Simulation summary

DFT (r2SCAN) run on tetragonal Y2Ti2O5Se2 (I4/mmm, tetragonal) finished: second-order elastic constant C11 = 238 GPa, second-order elastic constant C12 = 68.4 GPa, second-order elastic constant C13 = 55.9 GPa, second-order elastic constant C33 = 57.5 GPa, second-order elastic constant C44 = 45.9 GPa, second-order elastic constant C66 = 107 GPa
r²SCAN+rVV10 run on monoclinic Y6Bi2Sb3Te (C2/m, monoclinic) finished: second-order elastic constant C44 = 67.5 GPa, second-order elastic constant C55 = 34.0 GPa, second-order elastic constant C66 = 30.1 GPa, second-order elastic constant C15 = 17.0 GPa, second-order elastic constant C25 = -9.3 GPa, second-order elastic constant C35 = -7.6 GPa
DFT (r2SCAN) run on Fe2Al3Si (Fd-3m) finished: second-order elastic constant C11 = 272 GPa, second-order elastic constant C12 = 67.3 GPa, second-order elastic constant C44 = 90.1 GPa
r²SCAN+rVV10 run on C11H12ClN3S2 (P-1) finished: second-order elastic constant C44 = 5.8 GPa, second-order elastic constant C55 = 4.8 GPa, second-order elastic constant C66 = 5.7 GPa, second-order elastic constant C14 = 0.9 GPa, second-order elastic constant C15 = 1.9 GPa, second-order elastic constant C16 = -3.0 GPa